First-principles data

Q: What does r2SCAN+rVV10 give for Li2TlVSe4 in I-42m?
A: The in-plane electron effective mass m*_ab is 2.5 m₀ and the m_e*[001] is 0.98 m₀.

Task: estimate the r2SCAN+rVV10 result for Tl2Ag2PaSe4 in #12.
Answer: electron effective mass at 13° from the normal to the bc plane 0.27 m₀, b-axis electron effective mass 0.30 m₀ and electron effective mass at 13° from the c axis 0.54 m₀

Q: What does r2SCAN give for Ag2BeSnS4 in #82?
A: The in-plane electron effective mass m*_ab is 0.24 m₀ and the m_e*[001] is 0.22 m₀.

Task: estimate the r2SCAN+rVV10 result for Cs3Ho2ScTe6 in #12.
Answer: m_e* along a 0.46 m₀, b-axis electron effective mass 0.47 m₀ and effective electron mass along c* 0.70 m₀

Q: What does r2SCAN+rVV10 give for C4H4N8 in P21/c?
A: The b-axis electron effective mass is 4.2 m₀, the effective mass m_n* for electrons 12° away from the a axis is 4.9 m₀ and the electron effective mass in a direction tilted 12 degrees from the perpendicular to the ab plane is 16 m₀.

Task: estimate the r2SCAN+rVV10 result for C11H15N5OS2 in #2.
Answer: effective electron mass at 16° to the [1−11] direction 16 m₀ and effective electron mass at 12° to the [11−1] direction 22 m₀

Task: estimate the r2SCAN result for Li6Hf2ZrN6 in #162.
Answer: in-plane electron effective mass m*_ab 0.55 m₀ and m_e*[001] 4.4 m₀

Q: What does r2SCAN+rVV10 give for CePrBr5 in #11?
A: The b-axis electron effective mass is 5.9 m₀ and the m_e* along a is 15 m₀.

Task: estimate the r2SCAN+rVV10 result for C14H18O2 in P-1.
Answer: effective mass m_n* for electrons 8° away from the a axis 4.0 m₀ and m_e* along [111] 12 m₀

Q: What does r2SCAN give for KBiIF3 in #12?
A: The b-axis electron effective mass is 0.59 m₀, the electron effective mass in a direction tilted 9 degrees from the perpendicular to the ab plane is 2.2 m₀ and the effective mass m_n* for electrons 9° away from the a axis is 3.2 m₀.

Task: estimate the r2SCAN+rVV10 result for Ba4Ge3S9Cl2 in P63.
Answer: in-plane electron effective mass m*_ab 1.7 m₀ and m_e*[001] 0.46 m₀

Task: estimate the r2SCAN result for YBi15Ti12O48 in #1.
Answer: m_e* along a 0.89 m₀ and b-axis electron effective mass 0.97 m₀

Task: estimate the r2SCAN result for Rb3Al2(PO4)3 in #36.
Answer: m_e*[001] 0.51 m₀, b-axis electron effective mass 0.52 m₀ and m_e* along a 0.52 m₀

Q: What does r2SCAN give for ThTeO5 in #15?
A: The effective electron mass along a* is 0.40 m₀, the b-axis electron effective mass is 0.51 m₀ and the m_e*[001] is 0.76 m₀.

Task: estimate the r2SCAN result for HoBi2O4Cl in #123.
Answer: in-plane electron effective mass m*_ab 0.25 m₀ and m_e*[001] 0.44 m₀

Q: What does r2SCAN+rVV10 give for KTl3In2Cl6 in #12?
A: The electron effective mass at 3° from the normal to the bc plane is 0.46 m₀ and the effective mass of electrons in the plane perpendicular to that direction is 0.40 m₀.

Q: What does r2SCAN+U give for ZnCoF4 in C2/c?
A: The electron effective mass in a direction tilted 13 degrees from the perpendicular to the ab plane is 0.55 m₀ and the effective mass of electrons in the plane perpendicular to that direction is 0.52 m₀.

Task: estimate the r2SCAN+rVV10 result for C4H15NO12Si5 in P21.
Answer: electron effective mass at 4° from the normal to the bc plane 0.55 m₀, b-axis electron effective mass 0.57 m₀ and electron effective mass at 4° from the c axis 0.59 m₀

Task: estimate the r2SCAN result for Mg3SeO6 in #148.
Answer: in-plane electron effective mass m*_ab 0.54 m₀ and m_e*[001] 0.66 m₀

Q: What does r2SCAN give for CuCoSiS4 in #74?
A: The m_e*[001] is 0.69 m₀, the b-axis electron effective mass is 0.79 m₀ and the m_e* along a is 0.87 m₀.

Q: What does r2SCAN+rVV10 give for AgH3F6 in #2?
A: The effective electron mass at 2° to the [110] direction is 1.6 m₀, the effective electron mass at 10° to the [1−10] direction is 5.0 m₀ and the electron effective mass in a direction tilted 2 degrees from the perpendicular to the ab plane is 41 m₀.

Q: What does r2SCAN+rVV10 give for Rb2PdSe2 in #71?
A: The m_e* along a is 0.42 m₀, the b-axis electron effective mass is 0.59 m₀ and the m_e*[001] is 9.3 m₀.

Q: What does r2SCAN+U+rVV10 give for CsCo2InCl8 in #148?
A: The in-plane electron effective mass m*_ab is 2.4 m₀ and the m_e*[001] is 11 m₀.

Task: estimate the r2SCAN result for SnSbO4 in #65.
Answer: m_e*[001] 0.54 m₀, b-axis electron effective mass 0.73 m₀ and m_e* along a 0.99 m₀

Task: estimate the r2SCAN+rVV10 result for antimony trioxide in #12.
Answer: electron effective mass at 10° from the normal to the bc plane 0.25 m₀ and effective mass of electrons in the plane perpendicular to that direction 0.80 m₀

Q: What does r2SCAN+U+rVV10 give for Rb3Mo2Br9 in P63/mmc?
A: The in-plane electron effective mass m*_ab is 1.5 m₀ and the m_e*[001] is 26 m₀.

Task: estimate the r2SCAN result for MgCdZn2O4 in I-42m.
Answer: in-plane electron effective mass m*_ab 0.24 m₀ and m_e*[001] 0.23 m₀

Q: What does r2SCAN+rVV10 give for BaAgPoF in P4/nmm?
A: The in-plane electron effective mass m*_ab is 0.20 m₀ and the m_e*[001] is 0.33 m₀.

Task: estimate the r2SCAN+U result for Ti2Si2O7 in #12.
Answer: b-axis electron effective mass 8.9 m₀, electron effective mass at 5° from the c axis 9.8 m₀ and electron effective mass at 5° from the normal to the bc plane 13 m₀

Q: What does r2SCAN+rVV10 give for AlNS2Cl4 in Pnma?
A: The b-axis electron effective mass is 3.8 m₀, the m_e*[001] is 15 m₀ and the m_e* along a is 21 m₀.

Q: What does r2SCAN+rVV10 give for C11H13FN2O5 in #2?
A: The b-axis electron effective mass is 2.1 m₀.

Task: estimate the r2SCAN result for PrZn2PN4 in #121.
Answer: in-plane electron effective mass m*_ab 0.30 m₀ and m_e*[001] 0.39 m₀